r²SCAN+rVV10 predicts that Zr<sub>2</sub>Ga<sub>3</sub> (Fdd2, orthorhombic) has a shear modulus of 78 GPa and a Young's modulus of 193 GPa.
HSE06 hybrid DFT predicts that Zr<sub>2</sub>TiSiO<sub>8</sub> (P2, monoclinic) has a computed band gap of 4.15 eV.
r2SCAN meta-GGA gives Tl<sub>3</sub>VSe<sub>4</sub> (I-43m, cubic) a bulk modulus of 24 GPa.
r²SCAN+rVV10 gives NaInGeSe4 (I-4) a computed band gap of 2.20 eV.